amorphous InGaZnO4 generated with a cooling rate of 270 K/ps, Ga atom (bonded to 5 O; 3.39 Å from the defect) at interstitial H (charge -1; as H on metal; nearest metals Ga at 1.6 Å, Zn at 2.3 Å, Zn at 2.5 Å, In at 3.1 Å and Ga at 3.1 Å) / r2SCAN (remark: not checked against measurements; a learned potential made the glass; usually not the lowest form at this charge; without the cell's charged background, about 0.2 eV higher per unit of positive charge; with the core hole its sign may differ) / initial-state Ga 1s core-level shift (CLS) from the mean Ga binding energy in the defect-free film -0.28 eV / initial-state Ga 1s core-level binding energy shift relative to the same atom in the defect-free structure -0.03 eV
amorphous Ga2O3, Ga atom (with a share of the trapped electrons; neighbours O at 1.87, 1.87 and 1.88 Å; nearest metal Ga at 2.38 Å; 4.71 Å from the defect) at interstitial H (charge -1; as a hydroxyl; nearest metals Ga at 2.4 Å, Ga at 2.4 Å, Ga at 2.8 Å, Ga at 3.0 Å and Ga at 3.3 Å) / r2SCAN (remark: not checked against measurements; a learned potential made the glass; metals trap two of the electrons, and in HSE06 such forms are almost never as stable as charge +1; includes a lasting rearrangement of the glass; without the cell's charged background, about 0.2 eV higher per unit of positive charge; with the core hole its sign may differ) / initial-state Ga 1s core-level shift (CLS) from the mean Ga binding energy in the defect-free film -0.27 eV / initial-state Ga 1s core-level binding energy shift relative to the same atom in the defect-free structure 0.06 eV
amorphous mixed oxide of indium, gallium and zinc in the atomic proportions 5:1:6, Ga atom (neighbours O at 1.82, 1.82 and 1.82 Å; H at 1.66 Å; nearest metal Zn at 3.10 Å; 1.66 Å from the defect) at an O vacancy holding two H (charge 0; as two H on metals; the missing O was bonded to 2 In and 1 Ga; nearest metals Ga at 1.8 Å, In at 2.1 Å, Zn at 3.0 Å, In at 3.2 Å and Zn at 3.4 Å) / r2SCAN (remark: not checked against measurements; a learned potential made the glass; includes a lasting rearrangement of the glass; with the core hole its sign may differ) / initial-state Ga 1s core-level shift (CLS) from the mean Ga binding energy in the defect-free film 0.42 eV / initial-state Ga 1s core-level binding energy shift relative to the same atom in the defect-free structure 0.21 eV
amorphous In-Ga oxide (In:Ga = 2:1), Ga atom (bonded to 5 O; to 4 O without the defect; 2.52 Å from the defect) at interstitial H (charge +1; as a hydroxyl; nearest metals Ga at 2.3 Å, Ga at 2.5 Å, In at 2.7 Å, In at 3.1 Å and In at 3.3 Å) / r2SCAN (remark: not checked against measurements; a learned potential made the glass; includes a lasting rearrangement of the glass; without the cell's charged background, about 0.2 eV higher per unit of positive charge; with the core hole its sign may differ) / initial-state Ga 1s core-level shift (CLS) from the mean Ga binding energy in the defect-free film 0.26 eV / initial-state Ga 1s core-level binding energy shift relative to the same atom in the defect-free structure 0.00 eV
amorphous In-Ga oxide (In:Ga = 1:5), Ga atom (neighbours O at 1.84, 1.85, 1.88 and 1.92 Å; nearest metal Ga at 2.94 Å; 2.39 Å from the defect) at an O vacancy (charge +2; the missing O was bonded to 1 In and 3 Ga; nearest metals In at 2.0 Å, Ga at 2.2 Å, Ga at 2.4 Å, Ga at 2.8 Å and Ga at 3.3 Å) / r2SCAN (remark: not checked against measurements; a learned potential made the glass; includes a lasting rearrangement of the glass; without the cell's charged background, about 0.2 eV higher per unit of positive charge; with the core hole its sign may differ) / initial-state Ga 1s core-level shift (CLS) from the mean Ga binding energy in the defect-free film 0.73 eV / initial-state Ga 1s core-level binding energy shift relative to the same atom in the defect-free structure 0.59 eV
amorphous In-Ga-Zn oxide (In:Ga:Zn = 1:3:2), Ga atom (bonded to 4 O; 3.47 Å from the defect) at an O vacancy holding two H (charge 0; as two H on metals; the missing O was bonded to 2 In, 1 Ga and 1 Zn; nearest metals In at 1.6 Å, Ga at 1.8 Å, Zn at 2.7 Å, In at 3.3 Å and Ga at 3.8 Å) / r2SCAN (remark: not checked against measurements; a learned potential made the glass; the structure isn't a minimum in HSE06; includes a lasting rearrangement of the glass; with the core hole its sign may differ) / initial-state Ga 1s core-level shift (CLS) from the mean Ga binding energy in the defect-free film 0.00 eV / initial-state Ga 1s core-level binding energy shift relative to the same atom in the defect-free structure -0.17 eV
amorphous mixed oxide of indium, gallium and zinc in the atomic proportions 1:4:1, Ga atom (bonded to 5 O; to 4 O without the defect; 3.73 Å from the defect) at an O vacancy holding one H (charge -1; as H on metal; the missing O was bonded to 3 Ga; nearest metals Ga at 1.5 Å, Ga at 1.6 Å, Ga at 2.1 Å, Ga at 2.7 Å and Ga at 3.4 Å) / r2SCAN (remark: not checked against measurements; a learned potential made the glass; metals trap two of the electrons, and in HSE06 such forms are almost never as stable as charge +1; without the cell's charged background, about 0.2 eV higher per unit of positive charge; with the core hole its sign may differ) / initial-state Ga 1s core-level shift (CLS) from the mean Ga binding energy in the defect-free film -0.05 eV / initial-state Ga 1s core-level binding energy shift relative to the same atom in the defect-free structure -0.07 eV